crystal  symmetry  case  method  remark  result
TaCr2  Fd-3m  Zr atom occupying a Cr lattice site (ZrCr), 1 out of 16  r2SCAN+rVV10  -  substitution energy E_sub 1.44 eV
Ti3Ni  Pm-3n  Co substituting for Ni, 1 in 8  LDA  doubtful: it includes the strain energy of another functional's geometry  substitution energy E_sub 0.18 eV
Co4ZnGa3  R-3m  -  HISS  doubtful: the cells may be in different spin or electronic states, so their differences needn't come from the stated change  DOS within ~0.2 eV of E_F 0.160 states/eV per atom
Mo3WPt4  Fmm2  -  AM05  doubtful: it includes the strain energy of another functional's geometry  mixing energy relative to MoPt and WPt in the Pmma structure -2.754 meV atom⁻¹
Li3Ba2NbN4  C2/c  (001) surface plane, film thickness 14.3 Å  HSE  -  nearest-neighbor distance averaged over all atoms 2.103 Å; z_max − z_min of the slab's atomic positions 13.14 Å; separation of the closest pair of atoms 1.851 Å
Y8SiSe3S4  R-3m  I atom occupying a Se lattice site (ISe), 1 out of 6  GGA-PBEsol  -  substitution energy E_sub 2.07 eV
Co2Ni  I4_1/amd  (001) surface plane, film thickness 10.3 Å  GGA-PBEsol  -  DOS within ~0.2 eV of E_F 1.162 states/eV per atom; largest atomic spin magnetic moment 1.910 Bohr magnetons
Fe7Ir  I4/mmm  (100) surface plane, film thickness 6.0 Å  GGA-PBEsol  doubtful  near-E_F spin polarization -12.42 %
K4SrCd3Bi4  I-42m  -  PET-OMAD-S (machine-learned potential)  -  bulk modulus 17 GPa
Mo3N2  R-3c  (10-11) surface plane, film thickness 6.2 Å  r2SCAN+SOC  doubtful: it includes the strain energy of another functional's geometry  surface energy σ 2.12 J/m^2
La2Pd4Ge3Si  P-4m2  neutral Ge vacancy (5-fold site), 30-atom cell, from the pure elements  HSE  doubtful: it includes the strain energy of another functional's geometry  formation energy E_f 2.38 eV
D022 VAl3  -  Rh atom occupying a vanadium lattice site (Rh_V), 1 out of 9  r2SCAN+SOC  -  DOS within ~0.4 eV of E_F 0.251 states/eV per atom
Hf2Ni4ZnGa  P-3m1  (10-10) surface plane, film thickness 10.5 Å  r²SCAN  -  work function Φ 3.83 eV
Cs2MnFeC6N6  I4/mmm  B atom occupying a C lattice site (BC), 1 out of 12  HSE  -  cell spin magnetic moment 3 Bohr magnetons; largest atomic spin magnetic moment 1.800 Bohr magnetons
pseudo-scheelite CsO4I  -  (001) surface plane, film thickness 21.6 Å  r2SCAN+rVV10  -  IP 7.63 eV
MgPt6Al  P4/mmm  neutral Pt-on-Al antisite defect (PtAl), 32-atom supercell, elemental reference states  rev-vdW-DF2  doubtful: it includes the strain energy of another functional's geometry  formation energy E_f 3.25 eV
HoPO4  I41/amd  (110) surface, 7.3 Å film  HSE  -  largest atomic spin magnetic moment 3.936 Bohr magnetons
Ba4Sr4Ca5  I4/m  (101) surface plane, film thickness 5.5 Å  HSE  -  work function Φ 2.36 eV
La2Ru2Ir2As3P  C2  -  r²SCAN  -  ρ_calc 9.733 g/cm^3; nearest-neighbor distance averaged over all atoms 2.538 Å; a-axis lattice constant 5.749 Å; unit-cell edge length b 11.56 Å; cell length c 5.750 Å; lattice angle β of the conventional cell 90.09 degrees
Hf6VBi2  P31m  P atom occupying a Bi lattice site (P_Bi), 1 out of 6  r²SCAN  -  DOS within ~0.4 eV of E_F 0.724 states/eV per atom
Sr2Ag2Ge  C2/c  (010) surface plane, film thickness 6.0 Å  PET-OMAD-S (machine-learned potential)  -  surface energy σ 0.64 J/m^2
Ga2Te5  Cmc2_1  freestanding sheet, 2 layers thick  rVV10  -  electron band mass 0.23 m_e
NiCu4Al2  Cm  (010) surface plane, film thickness 8.9 Å  GGA-PBEsol  -  surface energy σ 1.86 J/m^2
Pd7BiAs2  Fmmm  Au substituting for Pd (4-fold site), 1 in 21  GGA-PBEsol  -  substitution energy E_sub 1.11 eV
HfZrCu2Sn4  P4mm  Y atom occupying a Zr lattice site (YZr), 1 out of 4  SOGGA  -  DOS within ~0.4 eV of E_F 0.417 states/eV per atom
In6Al2P5As3  P1  Fe atom occupying an Al lattice site (FeAl) (next to 2 As and 2 P), 1 out of 4  r²SCAN  -  cell spin magnetic moment 5 Bohr magnetons; largest atomic spin magnetic moment 3.626 Bohr magnetons
La2Cr2CSi2  I4/mmm  Sb atom occupying a Si lattice site (SbSi), 10% Sb substitution  r2SCAN+SOC  -  DOS within ~0.4 eV of E_F 0.776 states/eV per atom
InGaP2  Pmc2_1  (110) surface plane, film thickness 10.3 Å  GGA-PBEsol  -  CBM depth below vacuum 3.89 eV
Co2FeSi  Fm-3m  Li substituting for Fe, 1 in 8  r2SCAN-L  doubtful  near-E_F spin polarization -29.46 %
MgSnP2O8  C2/m  -  AK13  doubtful  directionally averaged hole effective mass (harmonic mean) 2.455 m_e
In3Al4P6As  Cm  neutral missing In atom (VIn) (site 3 of 3), 42-atom host supercell  r²SCAN  -  average nearest-neighbor outward relaxation at the defect site -0.119 Å; largest displacement magnitude among host-lattice atoms 0.339 Å
Ga5Al2As7  Imm2  Ge atom occupying a Ga lattice site (GeGa) (site 3 of 3), 1 out of 10  BEEF-vdW  doubtful: it includes the strain energy of another functional's geometry  substitution energy E_sub 1.23 eV